| Crystal | Symmetry | System | Theory | Remark | Result |
|---|---|---|---|---|---|
| cleavage of the Si–N bond in the silicon nitride model cluster Si(NHSiH₃)F₂-NHSiH₃ by aqueous OH⁻ in the presence of N(CH₃)₄⁺ | - | 3 additional explicit water molecules, 1 M preassociated etchant, associative pathway | ωB97M-V/SMD//B3LYP-D4 | this method missed its lab check | Gibbs energy of the reactant complex relative to the separated reactants (25 °C) 23.9 kJ/mol; Gibbs energy of the first intermediate relative to the separated reactants (adduct, 25 °C) -55.6 kJ/mol; Gibbs energy of the second transition state relative to the separated reactants (H transfer, 25 °C) -3.5 kJ/mol; Gibbs energy of the second intermediate relative to the separated reactants (adduct, 25 °C) -4.7 kJ/mol; Gibbs energy of the product complex relative to the separated reactants (25 °C) -81.8 kJ/mol |
| zinc-blende indium phosphide | #216 | defect pair of a missing In atom and Se on the P site (VIn–SeP), charge -1, spin 1/2, about Cs symmetry, nucleus: P with 3 In at 2.55 Å, with the most spin | HSE06 | - | net spin on the atom (in its Voronoi cell) 0.757 electrons; net s spin on the atom (in its PAW sphere) 0.021 electrons; net p spin on the atom (in its PAW sphere) 0.375 electrons; net d spin on the atom (in its PAW sphere) -0.001 electrons |
| amorphous Ga-Zn-O with Ga:Zn = 1:2 | - | O atom (bonded to 3 Ga and 1 Zn; to 3 Ga without the defect; 3.60 Å from the defect) at interstitial H (charge -1; as a hydroxyl; nearest metals Ga at 2.3 Å, Zn at 2.4 Å, Zn at 2.6 Å, Zn at 2.7 Å and Zn at 3.0 Å) | HSE06 on r2SCAN geometries | such values missed their lab check; a learned potential made the glass; metals trap two of the electrons, and in HSE06 such forms are almost never as stable as charge +1; includes a lasting rearrangement of the glass | quadrupole coupling C_Q of ¹⁷O 3.99 MHz |
| W at the Σ9 (114)[1-10] symmetric tilt grain boundary in fcc Ir | - | most stable site, one solute atom per 1.25 nm² | r²SCAN | - | shortest W-Ir distance from the solute 2.66 Å; Bader charge of the W solute 1.37 e; Voronoi volume of the W solute 15.0 Å³ |
| short-circuited Pt(111)/wurtzite Al₀.₆₇Sc₀.₃₃N(0001)/Pt(111) capacitor | - | 8 cation planes thick, ordered alloy with zigzag chains of the rarer cation, fcc Pt strained to fit the film, single domain, with 1/3 F added for each outermost cation at its top interface | PBEsol on r2SCAN+rVV10 geometries | not checked against measurements; an interface reacted; such voltages were far off in lab checks, mostly with the wrong sign | built-in voltage (top electron barrier minus bottom, at zero displacement field) -0.43 V |
| the aqueous oxidation of the Si-C bond of Si(OH)2F-CH3 (a cluster model of a low-k organosilicate) by HO2⁻ | - | 3 further explicit waters, etchant at 1 mol/L, multistep oxidation | LC-ωPBE-D3(BJ)/SMD//B3LYP-D4 | this method missed its lab check | Gibbs energy of the reactant complex relative to the separated reactants (25 °C) -14.9 kJ/mol; Gibbs energy of the first transition state relative to the separated reactants (Si-O forms, 25 °C) 23.7 kJ/mol; Gibbs energy of the intermediate relative to the separated reactants (adduct, 25 °C) -1.7 kJ/mol; Gibbs energy of the second transition state relative to the separated reactants (C-O forms, Si-C breaks, O-O breaks and H transfer, 25 °C) 143.1 kJ/mol; Gibbs energy of the product complex relative to the separated reactants (25 °C) -338.0 kJ/mol |
| c-boron nitride | - | B on the N site (BN), μ_tot(q = +2) = 0 μB, μ_tot(q = +1) = 1 μB | r²SCAN | the spin is unsure; one charge would lose its carrier to a band | mass-weighted displacement ΔQ between the charge states (+2/+1) 0.76 amu^½ Å; largest displacement of an atom between the charge states (+2/+1) 0.17 Å |
| cubic copper | #225 | Pd solute atom at the (111) surface, substitutional Pd on a first-layer Cu site at the base of the {100}-microfaceted (A) step of unreconstructed (557), terrace width 12.4 Å, Pd spacing 7.6 Å along the step | GGA-PBEsol | converged only to about 0.04 eV | change in the work function from the clean surface's 0.08 eV |